r2SCAN+rVV10 gives lone V atom on a substrate-free h-BN monolayer having a single vacancy at an N site (remark: not checked against measurements; the top is a crossing of two electronic states; a trap on the path costs more to leave; from below, a trap on the path costs more to leave; assumes that the spin changes freely; leaving the opening costs more) a barrier to pass through the sheet from where it lands (from above) of 1.73 eV and a barrier to pass through the sheet from where it lands (from below) of 1.73 eV.

HSE06 on r2SCAN geometries predicts that a Ga atom (neighbours O at 1.85, 1.87 and 1.93 Å; H at 1.57 Å; nearest metal Zn at 3.00 Å; 1.57 Å from the defect) at an O vacancy holding one H (charge -1; as H on metal; the missing O was bonded to 2 In, 1 Ga and 1 Zn; nearest metals In at 1.9 Å, Ga at 1.9 Å, Zn at 2.0 Å, In at 2.7 Å and Ga at 3.6 Å) in amorphous InGaZnO4 (cooled at 270 K/ps) (remark: such values missed their lab check; a learned potential made the glass; it may ionize in a larger cell; metals trap two of the electrons, and in HSE06 such forms are almost never as stable as charge +1) has a quadrupole coupling C_Q of ⁷¹Ga of 22.1 MHz and a field-gradient asymmetry η of 0.84.

PBE0-D3(BJ) on r2SCAN+rVV10 geometries predicts that the reaction Ge-S + H2O → Ge-OH + H-S of one molecule with one Ge-S bond in amorphous GeS2 (at one 2.14 Å bond picked for a low transition state and for a low product, with the attacked Ge bonded to 3 S, and the leaving S to 2 Ge at an angle of 100° to the bond) (remark: the same calculation in r2SCAN+rVV10 missed its lab check on reaction energies; a learned potential made the glass; the attacked bond doesn't fully break) has a reaction energy (from the free gas and the empty glass, negative if favourable) of -0.77 eV.

r²SCAN gives a Zn atom (bonded to 4 O; 3.67 Å from the defect) at an O vacancy holding one H (charge -1; as H on metal; the missing O was bonded to 1 Ga and 3 Zn; nearest metals Ga at 1.5 Å, Zn at 1.7 Å, Zn at 1.8 Å, Zn at 2.0 Å and Ga at 3.3 Å) in amorphous GaZnO_x (Ga/Zn = 1/1) (remark: not checked against measurements; a learned potential made the glass; metals trap two of the electrons, and in HSE06 such forms are almost never as stable as charge +1; without the cell's charged background, about 0.2 eV higher per unit of positive charge; with the core hole its sign may differ) an initial-state Zn 1s binding-energy shift (relative to its element's mean in the defect-free film) of -0.16 eV and an initial-state Zn 1s binding-energy shift (relative to the same atom without the defect) of 0.03 eV.

DFT-LDA predicts that tetragonal P42/nmc Hf0.5Zr0.5O2 with Be substituting 3.12% of the cation sites and charge-compensating vacancies on 1.56% of the O sites (in-plane lattice fixed to the polar phase's (111) plane at +2% biaxial strain, most stable orientation of this phase, one Zr16Hf15BeO63 special quasirandom structure) (remark: the same calculation in r2SCAN+rVV10 missed its lab check; the tetragonal cell is distorted, and is tetragonal only on average) has a mean static permittivity (at fixed strain) of 27.5, a static permittivity normal to the film (at fixed strain, with its fourfold axis at about 55° to the film's normal) of 24.6, a lowest principal static permittivity (at fixed strain) of 21.7, a middle principal static permittivity (at fixed strain) of 28.3 and a highest principal static permittivity (at fixed strain) of 32.5.

optB88-vdW//rev-vdW-DF2 predicts that the surface reaction Al(C2H5)(CH3)_ads → Al(CH3)_ads + C2H5_ads on Al3Ta(110), Al termination (remark: the same calculation in rev-vdW-DF2 missed its lab check; the top lies below the separated reactants or products) has an activation barrier from the adsorbed reactant of 0.10 eV.

vdW-DF2 predicts that ZrCl4 adsorbed on bare TiN(111), ending in Ti (coverage 1.08 per nm², intact) (remark: partly dissociated, with a bond stretched by over 18%; at best metastable, as a reacted form is lower in r2SCAN+rVV10) has a shortest bond from adsorbate Zr to surface Ti of 2.63 Å.

ωB97M-V/SMD//B3LYP-D4 predicts that the wet chemical oxidation of the Si-Si bond in silicon (cluster model SiH(SiH3)F-SiH3) by aqueous HO2⁻ (microsolvated by 3 additional H2O, c(etchant) = 1 mol/L, oxidation in multiple steps) (remark: this method missed its lab check; rough, as its top isn't a saddle) has a gas-phase electronic part of the Gibbs energy barrier at 25 °C of 66.1 kJ/mol, a continuum solvation part of the Gibbs energy barrier at 25 °C of -21.6 kJ/mol, a zero-point part of the Gibbs energy barrier at 25 °C of -7.5 kJ/mol, a thermal enthalpy part of the Gibbs energy barrier at 25 °C of 0.6 kJ/mol and an entropic (-TΔS) part of the Gibbs energy barrier at 25 °C of -1.7 kJ/mol.

scalar-relativistic r2SCAN gives an isolated neutral Na–Fe atom pair (energetically most favorable electronic state identified) an energy of the next electron configuration found above the lowest (2.2 Å apart) of 0.07 eV and an energy of the next electron configuration found above the lowest (2.4 Å apart) of 0.01 eV.

harmonic transition-state theory on r2SCAN+rVV10//rev-vdW-DF2 gives Al(CH3CH(CH2)CH3)3Cl* → Al(CH3CH(CH2)CH3)3* + Cl* on the Al/Ir-terminated IrAl(110) surface (remark: the same calculation in rev-vdW-DF2 missed its lab check on barriers; the barrier may be far too high, as the path may not begin at the reactant's lowest pose; only an estimate, as no saddle converged) a log10 of the backward rate constant in s⁻¹ (300 °C, per site at unit coverages) of 3.8.

B2GP-PLYP-D3(BJ)//ωB97X-D3(BJ) predicts that the gas-phase electron-impact dissociative ionization e + FeH(CO) → Fe(CO)⁺ + H + 2e (remark: not checked against measurements; spin-contaminated) has a thermochemical threshold energy at 0 K of 9.75 eV.

LAK + defect scattering theory predicts that niobium on the silicon site in NbSi2 in P6222 (remark: not checked against measurements) has a residual resistivity in the dilute limit (averaged over directions) of 55.3 μΩ cm per at.%.